{"formula": "pristine mixed-dimer-terminated InP(001)-2×4", "case": "reaction H2S(g) → SH* + H* (dissociative adsorption; SH goes to the In atom and H to the P atom) at the two atoms of one dimer (bare In and bare P), 2.77 nm² cell", "xc": "transition-state theory on ωB97M-V//r2SCAN+rVV10", "remark": "r2SCAN+rVV10 missed its lab check on barriers", "decadic logarithm of the rate per available site in 1/s, from the gas phase over the barrier, at 1 Torr and 400 °C": 2.1, "decadic logarithm of the rate per available site in 1/s, from the gas phase over the barrier, at 1 Torr and 550 °C": 2.2, "decadic logarithm of the rate per available site in 1/s, from the gas phase over the barrier, at 1 Torr and 700 °C": 2.4, "log10 of the rate constant in s⁻¹ from the adsorbed state at 400 °C": 7.9, "log10 of the rate constant in s⁻¹ from the adsorbed state at 550 °C": 8.5, "log10 of the rate constant in s⁻¹ from the adsorbed state at 700 °C": 9.0}
{"formula": "α-cristobalite SiO2(101) with 4.9 single silanols per nm²", "case": "etch step (*O)3SiF + FNO(g) → (*O)2SiF2 + *ONO (FNO breaking the Si-O back bond), 1.63 nm² cell", "xc": "transition-state theory on RPBE//r2SCAN+rVV10", "remark": "r2SCAN+rVV10 missed its lab check on barriers; a lower path may exist", "log10 of the rate in s⁻¹ at which a free site reacts over the barrier with the gas at 1 Torr, 25 °C": -18.2, "log10 of the rate in s⁻¹ at which a free site reacts over the barrier with the gas at 1 Torr, 250 °C": -10.1, "log10 of the rate in s⁻¹ at which a free site reacts over the barrier with the gas at 1 Torr, 600 °C": -5.6, "log10 of the rate constant (s⁻¹) from the adsorbed state at 25 °C": -8.8}
{"formula": "silicon (100)-(2×1) with a single hydrogen on each dimer atom", "case": "etch step (*Ge)(*Si)(*SiH)SiH + HCl(g) → (*Si)(*SiH)SiHCl + *GeH (HCl breaking the Si-Ge back bond; Ge in place of one of the site's Si neighbours), 1.18 nm² cell", "xc": "transition-state theory on rev-vdW-DF2//r2SCAN+rVV10", "remark": "r2SCAN+rVV10 missed its lab check on barriers; a lower path may exist", "log10 of the rate in s⁻¹ at which a free site reacts over the barrier with the gas at 1 Torr, 25 °C": -14.9, "log10 of the rate in s⁻¹ at which a free site reacts over the barrier with the gas at 1 Torr, 250 °C": -7.2, "log10 of the rate in s⁻¹ at which a free site reacts over the barrier with the gas at 1 Torr, 600 °C": -2.9, "log10 of the rate constant (s⁻¹) from the adsorbed state at 25 °C": -8.3, "log10 of the rate constant (s⁻¹) from the adsorbed state at 250 °C": 0.4}
{"formula": "bare MgO(100)", "case": "etch step CHF3(g) → CHF2 (on 1 Mg and 1 O) + F (on 1 Mg) (CHF3 breaking its C-F bond), 1.41 nm² cell", "xc": "transition-state theory on HSE06-D3(BJ)//r2SCAN+rVV10", "remark": "not checked against measurements", "log base 10 of the number of barrier crossings per second per open site from the gas at 25 °C and 1 Torr": -39.9, "log base 10 of the number of barrier crossings per second per open site from the gas at 250 °C and 1 Torr": -21.9, "log base 10 of the number of barrier crossings per second per open site from the gas at 600 °C and 1 Torr": -12.2, "log10 of the rate constant in s⁻¹ for reaction from the adsorbed state at 25 °C": -33.7, "log10 of the rate constant in s⁻¹ for reaction from the adsorbed state at 250 °C": -13.9, "log10 of the rate constant in s⁻¹ for reaction from the adsorbed state at 600 °C": -3.2}
{"formula": "H-precovered Si(001)-(2×1), reaction site excepted, with one C atom in the subsurface directly under the site", "case": "reaction SiH2Cl2(g) → SiH2Cl* + Cl* (dissociative adsorption) at the two atoms of one dimer (bare Si and bare Si), 2.36 nm² cell", "xc": "transition-state theory on rev-vdW-DF2//r2SCAN+rVV10", "remark": "r2SCAN+rVV10 missed its lab check on barriers", "decadic logarithm of the rate per available site in 1/s, from the gas phase over the barrier, at 1 Torr and 400 °C": 3.3, "decadic logarithm of the rate per available site in 1/s, from the gas phase over the barrier, at 1 Torr and 600 °C": 2.8, "decadic logarithm of the rate per available site in 1/s, from the gas phase over the barrier, at 1 Torr and 800 °C": 2.6, "decadic logarithm of the rate per available site in 1/s, from the gas phase over the barrier, at 1 Torr and 1000 °C": 2.5, "log10 of the rate constant in s⁻¹ from the adsorbed state at 400 °C": 11.4, "log10 of the rate constant in s⁻¹ from the adsorbed state at 600 °C": 11.5}
{"formula": "Si(001)-2x1:Cl", "case": "reaction GeH2(g) + Cl* → GeH2Cl* (insertion in a surface bond) at a surface Ge atom next to Si, 2.36 nm² cell", "xc": "transition-state theory on r2SCAN+rVV10", "remark": "not checked against measurements; a barrierless path may exist", "decadic logarithm of the rate per available site in 1/s, from the gas phase over the barrier, at 1 Torr and 600 °C": 4.0, "decadic logarithm of the rate per available site in 1/s, from the gas phase over the barrier, at 1 Torr and 800 °C": 3.7, "decadic logarithm of the rate per available site in 1/s, from the gas phase over the barrier, at 1 Torr and 1000 °C": 3.4, "log10 of the rate constant in s⁻¹ from the adsorbed state at 400 °C": 11.9, "log10 of the rate constant in s⁻¹ from the adsorbed state at 600 °C": 12.1, "log10 of the rate constant in s⁻¹ from the adsorbed state at 800 °C": 12.1}
{"formula": "fluorinated ZnO(101̄0) in the wurtzite structure, 11.9×10¹⁴ F/cm²", "case": "ligand transfer F* + SnCl4 → Cl* + SnFCl3, which hands Cl to a top Zn atom (originally bonded to 4 F and 1 O), 1.34 nm² cell", "xc": "transition-state theory on RPBE//r2SCAN+rVV10", "remark": "r2SCAN+rVV10 missed its lab check on barriers; a higher saddle may lie on the way; much of the barrier may be the way back from a partly reacted state; the products lie above the transition state; the surface is metastable, as it has a lower form", "log10 of the rate in s⁻¹ at which a free site reacts over the barrier with the gas at 1 Torr, 150 °C": -17.3, "log10 of the rate in s⁻¹ at which a free site reacts over the barrier with the gas at 1 Torr, 250 °C": -13.9, "log10 of the rate in s⁻¹ at which a free site reacts over the barrier with the gas at 1 Torr, 350 °C": -11.6}
{"formula": "bare Ge(001)-(2×1) surface, biaxial strain +1.5%", "case": "reaction SiH4(g) → SiH3* + H* (dissociative adsorption) at the two atoms of one dimer (bare Ge and bare Ge), 2.64 nm² cell", "xc": "transition-state theory on r2SCAN+rVV10", "remark": "this method missed its lab check on barriers", "decadic logarithm of the rate per available site in 1/s, from the gas phase over the barrier, at 1 Torr and 300 °C": 1.4, "decadic logarithm of the rate per available site in 1/s, from the gas phase over the barrier, at 1 Torr and 400 °C": 1.7, "decadic logarithm of the rate per available site in 1/s, from the gas phase over the barrier, at 1 Torr and 500 °C": 1.9, "log10 of the rate constant in s⁻¹ from the adsorbed state at 300 °C": 7.8, "log10 of the rate constant in s⁻¹ from the adsorbed state at 400 °C": 8.5, "log10 of the rate constant in s⁻¹ from the adsorbed state at 500 °C": 8.9}
{"formula": "beta-Si₃N₄ (0001) surface bearing 6.0 NH₂ and 6.0 NH per nm²", "case": "etch step (*N)2(*NH)Si(NH2) + HF(g) → (*N)(*NH)SiF(NH2) + *NH (HF breaking the Si-N back bond (to *N), with a neighbouring group of the surface as the proton's relay), 1.50 nm² cell", "xc": "transition-state theory on rev-vdW-DF2//r2SCAN+rVV10", "remark": "r2SCAN+rVV10 missed its lab check on barriers", "log10 of the rate in s⁻¹ at which a free site reacts over the barrier with the gas at 1 Torr, 250 °C": -9.8, "log10 of the rate in s⁻¹ at which a free site reacts over the barrier with the gas at 1 Torr, 600 °C": -5.0, "log10 of the rate constant (s⁻¹) from the adsorbed state at 25 °C": -20.3, "log10 of the rate constant (s⁻¹) from the adsorbed state at 250 °C": -6.3, "log10 of the rate constant (s⁻¹) from the adsorbed state at 600 °C": 1.2}